cubic boron nitride, Mg incorporated on the B sublattice (Mg_B), RTA at 300 K, q = +1, S = 2/2, n_def = 1×10²⁰ cm⁻³, without phonon–carrier scattering | HSE06 (partly with r2SCAN force constants) + T-matrix and Boltzmann transport (remark: the same calculation in r2SCAN missed its lab check on dopants that give free carriers; the defect's scattering is probably a little low; leaves out scattering by the defect's spin or reorientation; rough, as its spin state depends on the k-points) | frequency below which phonons contribute 50% of κ_L: 6.4 THz | phonon mean free path ℓ at which the normalised accumulated κ is 50%: 250 nm
aqueous equilibrium [In(H2O)6]³⁺ + P2O7⁴⁻ ⇌ [In(HP2O7)(OH)(H2O)3]⁻ + 2 H2O, ligand, in any protonation state: pyrophosphate | LC-ωPBE-D3(BJ)/SMD//B3LYP-D4 with no outer waters (remark: the same calculation in ωB97M-V/SMD missed its lab check; the method's mean absolute error on like measurements is 8.8 log units) | log10 of the association constant at 25 °C: 42.2
the gas-phase dissociative electron attachment e⁻ + MoMeCl5 → MoCl5 + CH3⁻ | r2SCAN-D4//ωB97X-D3(BJ) (remark: not checked against measurements) | reaction threshold energy from thermochemistry at 0 K: 0.57 eV
amorphous SiO2, one CH4 molecule, at one cell's lowest site, centred 3.01 Å from the nearest atom of the undisturbed glass, closest contact H to O 2.68 Å, at rest | r2SCAN+rVV10 (remark: a learned potential made the glass) | net Bader charge on the molecule: 0.00 e | largest bond distance within the molecule: 1.092 Å | Δr_max of the host atoms: 0.07 Å | energy cost of deforming the glass: 0.01 eV